Simulation summary

[HSE06@PBE] trigonal WMoS3Te (P3m1), (0001) biaxial strain, ε = -1.5%: calculated band gap E_g = 1.0 eV